Simulation summary

crystal & case & functional & remark & result \\
\hline
bare a-HfO$_{2}$ & reaction [C2H6N]* + Ru(tmm)(CO)3 → [C2H6N]Ru(tmm)(CO)2* + CO (Ru(tmm)(CO)3 = tricarbonyl(trimethylenemethane)ruthenium) at a full inhibitor layer of (dimethylamino)trimethylsilane (bound by SiMe3(NMe2) → SiC3H9* + C2H6N*; 0.8 per nm²), 1.19 nm² supercell, gas pressure 10 Pa & transition-state theory on rev-vdW-DF2//r2SCAN+rVV10 & not checked against measurements; an unconfirmed saddle; one patch of a glass that a learned potential made; with estimated vibrations & base-10 logarithm of the unimolecular rate constant from the adsorbed state in s⁻¹ at 250 °C -9.8 \\
TiN(111), with a full layer of O in the places of the next N, and H on one O in three, carrying the product of O-H* + CoCp2 → O-Co(C5H5)* + CpH & reaction Co(C5H5)* + H2 → CoH(C5H5)* + H* (with that H on an atom that held the fragment), 0.93 nm² supercell & optB88-vdW//r2SCAN+rVV10 & not checked against measurements; the precursor's own reaction is doubtful; the reference surface isn't in its lowest form & energy barrier with respect to the adsorbed state 0.55 eV; transition-state level, with the zero of energy at the separated reactants 0.41 eV; E(adsorbed products) − E(separated reactants) 0.21 eV \\
bare Cu(111) & reaction [C4H9S]* + Ru(EtCp)(NC4H4) → EtCp* + [C4H9S]Ru(NC4H4) (Ru(EtCp)(NC4H4) = (ethylcyclopentadienyl)(pyrrolyl)ruthenium) at a full inhibitor layer of butanethiol (bound by BuSH → C4H9S* + ½ H2; 6.1 per nm²), less one molecule per cell,, 1.48 nm² cell & r2SCAN+rVV10 & not checked against measurements & overall reaction energy, separated reactants to separated products 2.67 eV \\
bare a-Al$_{2}$O$_{3}$ & reaction Ru(EtCp)2 → Ru(EtCp)* + EtCp* (Ru(EtCp)2 = bis(ethylcyclopentadienyl)ruthenium) at a full inhibitor layer of aniline (bound by aniline → C6H6N* + H*; 2.7 per nm²), less one molecule per cell,, 1.11 nm² supercell & optB88-vdW//r2SCAN+rVV10 & not checked against measurements; an unconfirmed saddle; crowded by its periodic images; one patch of a glass that a learned potential made & energy barrier with respect to the adsorbed state 4.04 eV \\
W(110) (clean surface) & reaction MoO2(acac)2 → C10H13MoO6* + H* (by C-H scission; MoO2(acac)2 = bis(acetylacetonato)dioxomolybdenum) at a full inhibitor layer of butanethiol (bound by BuSH → C4H9S* + ½ H2; 6.1 per nm²), less one molecule per cell,, 1.48 nm² supercell, gas pressure 10 Pa & transition-state theory on optB88-vdW//r2SCAN+rVV10 & not checked against measurements; an unconfirmed saddle; assumes that the H is carried off; the reference layer relaxed to a lower form; with estimated vibrations & base-10 logarithm of the per-site net rate in s⁻¹ at 150 °C, assuming no competing reactions -8.9; base-10 logarithm of the per-site net rate in s⁻¹ at 250 °C, assuming no competing reactions -8.3; base-10 logarithm of the per-site net rate in s⁻¹ at 350 °C, assuming no competing reactions -7.9 \\
Mo(110) (clean surface) & MoO2Cl2 adsorbed on a full inhibitor layer of pinacolborane (bound by HBpin → BC6H12O2* + ½ H2; 2.6 per nm²), 1.54 nm² supercell & r2SCAN+rVV10 & not checked against measurements; the adsorbed precursor is ionized, so this holds only at about one per cell & adsorption energy of the intact molecule, negative when bound -1.07 eV \\
a-SiO$_{2}$ with a surface OH coverage of 4.1 per nm² & reaction Mo(MeCp)(CO)2(NO) → Mo(MeCp)(CO)(NO)* + CO (Mo(MeCp)(CO)2(NO) = dicarbonyl(methylcyclopentadienyl)(nitrosyl)molybdenum) at a full inhibitor layer of bis(dimethylamino)dimethylsilane (bound by SiMe2(NMe2)2 + H* → SiC4H12N* + C2H7N; 2.1 per nm²), 1.45 nm² supercell, gas pressure 10 Pa & transition-state theory on rev-vdW-DF2//r2SCAN+rVV10 & not checked against measurements; an unconfirmed saddle; one patch of a glass that a learned potential made; the separated products may be too high; the slab has a lower form; with estimated vibrations & base-10 logarithm of the per-site net rate in s⁻¹ at 150 °C, assuming no competing reactions -22.3; base-10 logarithm of the per-site net rate in s⁻¹ at 250 °C, assuming no competing reactions -18.4; base-10 logarithm of the per-site net rate in s⁻¹ at 350 °C, assuming no competing reactions -15.8 \\
hydroxylated monoclinic ZrO2(-111), with 4.5 bridging OH per nm² & reaction O-H* + HfCl4 → O-HfCl3* + HCl at a full inhibitor layer of acetic acid (bound by AcOH + OH* → C2H3O2* + H2O; 4.5 per nm²), less one molecule per cell,, 1.33 nm² cell, gas at 10 Pa & transition-state theory on r2SCAN+rVV10 & not checked against measurements; with estimated vibrations & k$_{B}$ T² d ln k/dT for the reaction from the adsorbed state at 250 °C 0.70 eV; log10(ν / s⁻¹) of the reaction out of the adsorbed state at 250 °C 13.1; base-10 logarithm of the unimolecular rate constant from the adsorbed state in s⁻¹ at 250 °C 6.3; log10 of the reverse rate constant in s⁻¹ at 250 °C 10.8; Arrhenius activation energy for desorption of the gaseous product at 250 °C 0.64 eV; log10 of the pre-exponential factor for product desorption in s⁻¹ at 250 °C 15.2 \\
hydroxylated w-ZnO(0001) with 5.6 bridging OH nm⁻² & reaction C3H9OSi* + H* → C3H10OSi at a full inhibitor layer of (dimethylamino)trimethylsilane (bound by SiMe3(NMe2) + H* → SiC3H9* + C2H7N; 2.8 per nm²), 1.44 nm² supercell & rev-vdW-DF2//r2SCAN+rVV10 & r2SCAN+rVV10 missed its lab check on layers' densities and losses; the polar slab has an unscreened field; the saddle may be that of another motion & energy barrier 1.36 eV \\
amorphous Si3N4 with 4.3 NH2 and 4.3 NH per nm² & reaction N-H* + HfCl4 → N-HfCl3* + HCl at a full inhibitor layer of (3-aminopropyl)triethoxysilane (bound by APTES → SiC9H22NO3* + H*; 1.7 per nm²), less one molecule per cell,, 1.16 nm² cell & HSE06-D3(BJ)//r2SCAN+rVV10 & not checked against measurements; an unconfirmed saddle; its edge-sharing tetrahedra may be unusually reactive; one patch of a glass that a learned potential made; the slab has a lower form & transition-state level, with the zero of energy at the separated reactants -1.93 eV; energy barrier with respect to the adsorbed state 0.73 eV; change in transition-state energy on inhibition, inhibited minus uninhibited, most favourable site on each surface -0.43 eV \\
hydrogen-passivated Si$_{0.5}$Ge$_{0.5}$(100)-(2×1) surface with a single H on every dimer atom & reaction Si-H* + SiH3Cl → Si-Cl* + SiH4, 1.22 nm² supercell & rev-vdW-DF2//r2SCAN+rVV10 & r2SCAN+rVV10 missed its lab check on barriers; one random arrangement of the alloy & energy barrier with respect to the adsorbed state 1.56 eV; transition-state level, with the zero of energy at the separated reactants 1.29 eV \\
Si(100)-2×1 fully covered by H–Si–Si–NH$_{2}$ dimers with the same orientation along the row & reaction N-H* + RuCp2 → N-Ru(C5H5)* + CpH (RuCp2 = bis(cyclopentadienyl)ruthenium), 1.18 nm² supercell, gas pressure 10 Pa & transition-state theory on optB88-vdW//r2SCAN+rVV10 & r2SCAN+rVV10 missed its lab check on sticking probabilities; a higher saddle may lie on the way; an upper limit; with estimated vibrations & base-10 logarithm of the per-site net rate in s⁻¹ at 150 °C, assuming no competing reactions -15.1; base-10 logarithm of the per-site net rate in s⁻¹ at 250 °C, assuming no competing reactions -12.0; base-10 logarithm of the per-site net rate in s⁻¹ at 350 °C, assuming no competing reactions -9.9; base-10 logarithm of the per-site net rate in s⁻¹ at 450 °C, assuming no competing reactions -8.4 \\
AlN(0001), with NH2 on three in four of the top Al atoms and NH3 on the rest, carrying the product of N-H* + MoO2(acac)2 → N-MoO(OH)(acac)2* & reaction MoO(OH)(acac)2* + H2 → (MoO(OH)(acac)2·H2)* (with its H-H bond parted), 1.00 nm² cell, gas at 10 Pa & transition-state theory on HSE06-D3(BJ)//r2SCAN+rVV10 & not checked against measurements; its electronic state is in doubt; the path was followed in a higher electronic state; the polar slab has an unscreened field; the precursor's own reaction is doubtful; the reference surface relaxed to a lower form; with estimated vibrations & base-10 logarithm of the unimolecular rate constant from the adsorbed state in s⁻¹ at 250 °C -3.3 \\
bare Ru(0001) & reaction Ru(EtCp)2 → C14H17Ru* + H* (by C-H scission; Ru(EtCp)2 = bis(ethylcyclopentadienyl)ruthenium) at a full inhibitor layer of CF3C2H4SH (bound by CF3C2H4SH → C3H4SF3* + ½ H2; 5.7 per nm²), 1.57 nm² cell, gas at 10 Pa & transition-state theory on r2SCAN+rVV10 & not checked against measurements; from a constrained structure, not a true saddle; the final products' energy is unknown; with estimated vibrations & base-10 logarithm of the per-site net rate in s⁻¹ at 150 °C, assuming no competing reactions -74.1; base-10 logarithm of the per-site net rate in s⁻¹ at 250 °C, assuming no competing reactions -60.2; base-10 logarithm of the per-site net rate in s⁻¹ at 350 °C, assuming no competing reactions -50.8 \\
bare Co(0001) & reaction Mo(PhEt)2 → C16H19Mo* + H* (by C-H scission; Mo(PhEt)2 = bis(ethylbenzene)molybdenum), 1.47 nm² cell & rev-vdW-DF2//r2SCAN+rVV10 & not checked against measurements; a structure isn't fully relaxed & E(adsorbed products) − E(separated reactants), with the surface annealed -2.04 eV \\
Pt(111) (clean surface) & reaction Hf(NMe2)4 → C8H23HfN4* + H* (by C-H scission; Hf(NMe2)4 = tetrakis(dimethylamido)hafnium) at a full inhibitor layer of pyridine (bound by pyridine → C5H4N* + ½ H2; 4.2 per nm²), 1.67 nm² supercell, gas pressure 10 Pa & transition-state theory on rev-vdW-DF2//r2SCAN+rVV10 & not checked against measurements; a product has no bond to the surface, and might desorb; assumes that the H is carried off; no saddle was found; the inhibitors move aside, over an unknown barrier; the products lie above the transition state; with estimated vibrations & base-10 logarithm of the per-site net rate in s⁻¹ at 150 °C, assuming no competing reactions -17.2; base-10 logarithm of the per-site net rate in s⁻¹ at 250 °C, assuming no competing reactions -14.8; base-10 logarithm of the per-site net rate in s⁻¹ at 350 °C, assuming no competing reactions -13.2 \\
amorphous MoO$_{3}$ with an OH density of 4.1 nm⁻², as a model of native Mo oxide & HfCl4 adsorbed on a full inhibitor layer of bis(dimethylamino)dimethylsilane (bound by SiMe2(NMe2)2 + H* → SiC4H12N* + C2H7N; 2.0 per nm²), 1.46 nm² supercell, gas pressure 10 Pa & transition-state theory on optB88-vdW//r2SCAN+rVV10 & not checked against measurements; one patch of a glass that a learned potential made; with estimated vibrations & log10 of the equilibrium fractional coverage by the intact molecule at 250 °C, ignoring reactions -2.2 \\
Ir(111) (clean surface) & reaction C4H9S* → C4H9* + S* at a full inhibitor layer of butanethiol (bound by BuSH → C4H9S* + ½ H2; 5.7 per nm²), 1.59 nm² supercell & transition-state theory on optB88-vdW//r2SCAN+rVV10 & r2SCAN+rVV10 missed its lab check on layers' densities and losses; with estimated vibrations & Arrhenius activation energy of the forward reaction at 250 °C 0.67 eV; log10 of the first-order rate constant of the forward reaction in s⁻¹ at 250 °C 6.7; log10 of the gross forward rate per site in s⁻¹ at 250 °C, not corrected for the reverse reaction 6.7 \\
θ-TaN(0001) (full NH layer at the lattice positions of the next N) & reaction Mo(CO)6 → Mo(CO)5* + CO, 0.89 nm² supercell & RPBE//r2SCAN+rVV10 & not checked against measurements; a product has no bond to the surface, and might desorb; a structure isn't fully relaxed; its electronic state is in doubt & E(adsorbed products) − E(separated reactants) 1.81 eV; overall reaction energy, separated reactants to separated products 1.67 eV; desorption energy E$_{des}$ of the gas-phase product -0.14 eV \\
Ge(100) (2×1) reconstructed surface with every dimer atom capped by one H & reaction PH2(tBu) → PH2* + tBu* (PH2(tBu) = (tert-butyl)phosphine), 1.28 nm² supercell, gas pressure 10 Pa & transition-state theory on optB88-vdW//r2SCAN+rVV10 & r2SCAN+rVV10 missed its lab check on sticking probabilities; a higher saddle may lie on the way; a lower path may exist; with estimated vibrations & base-10 logarithm of the unimolecular rate constant from the adsorbed state in s⁻¹ at 250 °C -18.3 \\
amorphous Ta$_{2}$O$_{5}$ with an OH density of 4.7 per nm², holding the product of O-H* + MoO$_{2}$Br$_{2}$ → O-MoO$_{2}$Br* + HBr & H2 adsorbed, 1.27 nm² supercell, gas pressure 10 Pa & transition-state theory on optB88-vdW//r2SCAN+rVV10 & not checked against measurements; one patch of a glass that a learned potential made; the precursor's own reaction is doubtful; the reference surface relaxed to a lower form; the slab has a lower form & log10 of the equilibrium fractional coverage by the intact molecule at 250 °C, ignoring reactions -6.8 \\
amorphous WO3 with 4.1 OH per nm² (a model of tungsten's native oxide), carrying the product of Mo(C6H6)2 → Mo(C6H6)* + C6H6 & reaction Mo(C6H6)* + H2 → Mo(H2)* + C6H6, 1.46 nm² supercell & rev-vdW-DF2//r2SCAN+rVV10 & not checked against measurements; one patch of a glass that a learned potential made; the precursor's own reaction is doubtful; the reference surface relaxed to a lower form & overall reaction energy, separated reactants to separated products 1.14 eV \\
wurtzite-structure (B4) CoO(0001) with 5.7 bridging OH per nm², standing in for the native oxide of cobalt & reaction O-H* + HfCl4 → O-HfCl3* + HCl at a full inhibitor layer of (dimethylamino)trimethylsilane (bound by SiMe3(NMe2) + H* → SiC3H9* + C2H7N; 2.8 per nm²), less one molecule per cell,, 1.40 nm² supercell & optB88-vdW//r2SCAN+rVV10 & not checked against measurements; this method nearly closes the oxide's gap & overall reaction energy, separated reactants to separated products -1.76 eV \\
amorphous TiO2 with 4.1 OH per nm², carrying the product of O-H* + MoO2Br2 → O-MoO2Br* + HBr & reaction MoO2Br* + H2 → MoHO2* + HBr, 1.46 nm² cell & optB88-vdW//r2SCAN+rVV10 & not checked against measurements; one patch of a glass that a learned potential made; the precursor's own reaction is doubtful & energy barrier with respect to the adsorbed state 1.25 eV; transition-state level, with the zero of energy at the separated reactants 1.13 eV; E(adsorbed products) − E(separated reactants) 0.78 eV; overall reaction energy, separated reactants to separated products 1.25 eV; desorption energy E$_{des}$ of the gas-phase product 0.46 eV \\